DFT results

- rock-salt ScBi [Fm-3m]: r2SCAN E_f -0.84 eV/atom